DFT results

triclinic NaAgP₄Bi₂Se₁₂ (P1, No. 1) | HSE06+D3(BJ) (remark: doubtful: it includes the strain energy of another functional's geometry) | energy of mixing from NaP2BiSe6 and AgP2BiSe6 in the P21 structure 2.952 meV/atom